First-principles data

hexagonal Ru in P6<sub>3</sub>/mmc, #194, (0001) cleavage through a layer of substitutional Zn on Ru sites, 3.95 Zn per nm² or 1 per 4 primitive cells of the plane, neutral cell, cut between atomic planes 2.13 Å apart / r²SCAN (remark: r2SCAN probably overstates the clean faces' magnetism) / largest atomic magnetic moment (rigidly separated, far apart): 0.48 μB
tetragonal NbP in I4<sub>1</sub>md, #109, free-standing (112) nanofilm (thickness 0.66 nm), 6 atomic layers, unlike faces with the top one Nb-terminated, with 3.4 F atoms/nm² adsorbed in an ordered layer on the top face / r²SCAN (remark: magnetic here, unlike the bulk, perhaps spuriously; functionals differ widely on its moments; another spin state competes) / largest atomic magnetic moment: 0.40 μB / lowest atomic magnetic moment (negative if opposed to the largest): -0.02 μB / net sum of the atomic magnetic moments (per 13-atom cell): 0.70 μB